Calculated properties

Crystal	Case	Functional	Remark	Result
the gas-phase ligand exchange Al(CH3CH(CH3)O)(CH3)2 + Ga(CH3)3 → Al(CH3)3 + Ga(CH3CH(CH3)O)(CH3)2	-	ωB97X-D3(BJ)	-	first reactant's reacting Al–O bond length 1.70 Å; Mayer bond index for the Al-O bond that reacts in the first reactant 1.14; atomic charge of Al in the first reactant from Hirshfeld population analysis 0.61 e; separation between the Ga and C atoms of the second reactant's reacting bond 1.97 Å; Mayer bond order of the reacting Ga-C bond in the second reactant 1.03; Hirshfeld charge of the gallium atom in the second reactant 0.52 e
transition state of the gas-phase ligand exchange Cu(hfac)(cod) + AlH3 → CuH(cod) + AlH2(hfac)	singlet path, step 2 of 2; cod: 1,5-cyclooctadiene, hfac: hexafluoroacetylacetonate	ωB97X-D3(BJ)	-	aluminum–oxygen distance for the bond that the reaction forms 1.80 Å; Mayer bond index of the Al-O bond that the reaction creates 0.73
the gas-phase reaction Al(CH3CH(CH3)O)(CH3)2 + Si(O)(OSiH3)2 → Al(OSi(OSiH3)2(OCH(CH3)2))(CH3)2	second reactant: a molecular model of a silanone, which is an Si=O; surface modeled: silica	ωB97X-D3(BJ)	the new group bends back onto the metal, which a surface may not allow; the bond is only partly broken in the product	internuclear distance R(Al-O) of the ruptured bond in the reaction product 1.99 Å; Mayer bond order of the broken Al-O bond in the product 0.40; Al–O Mayer bond order in the product (new bond) 0.82; Si–O Mayer bond order in the product (new bond) 0.86
intermediate of the gas-phase ligand exchange Rh(acac)(cod) + AlCl3 → Rh(cod)Cl + Al(acac)Cl2	singlet, with both the old and the new bonds; acac: acetylacetonate, cod: 1,5-cyclooctadiene	ωB97X-D3(BJ)	-	aluminum–oxygen distance for the bond that the reaction forms 1.88 Å; Mayer bond index of the Al-O bond that the reaction creates 1.17